When a copper–lutetium defect pair (Cu(i)–Lu(Hf)) in m-HfO2 (charge +1, spin 1/2, about C1 symmetry, nucleus: Cu with 4 O at 1.90 to 1.92 Å and 2 Hf at 2.55 Å, part of the defect and with the most spin) is calculated with DD-PBE0 on HSE06 geometries, the N↑ − N↓ in the atom's Voronoi cell is 0.621 electrons.
We ran DD-PBE0 on HSE06 geometries on a gallium–gold defect pair (Ga(Si)–Au(Si)) in Si-I (charge 0, spin 1, about C3v symmetry, nucleus: Si with 4 Si at 2.34 to 2.36 Å, 3.91 Å from the atom with the most spin, mean of 6 alike) (remark: the ground state is unsure) and found that its N↑ − N↓ in the atom's Voronoi cell is 0.037 electrons.